Computed values

compound, system, method, remark, result
α-cristobalite SiO2(101) with 4.9 single silanols per nm², "reaction O-H* + ZrBr4 → O-ZrBr3* + HBr (first ligand exchange), 1.63 nm² cell", HSE06-D3(BJ)//r2SCAN+rVV10, not checked against measurements, "reactant adsorption energy (negative if bound) -1.23 eV; ΔE_rxn (separated reactants → separated products) -0.60 eV; net energy change from isolated reactants to isolated products at the most favorable site examined -0.72 eV; energy of reaction with all products still adsorbed, relative to the isolated reactants -0.93 eV; desorption energy of the gas-phase product 0.33 eV"
Si(111) with one F on each top Si atom, "etch step (*Si)SiF3 + Cl(g) → *Si• + SiClF3(g) (Cl• breaking the last Si-Si back bond; once the site has reacted with 2 F2), 1.15 nm² supercell", RPBE//r2SCAN+rVV10, not checked against measurements; an adsorbed atom starts beneath the surface; without the halogen atom's spin-orbit coupling, adsorption energy before reaction (negative if bound) -0.02 eV; ΔE_rxn (separated reactants → separated products) -3.52 eV